Calculations on Ti2VC3 (Immm) (under biaxial strain of +1% in the (100) plane) with PET-OMAD-S (machine-learned potential) yield a volume of 10 Å³ per atom.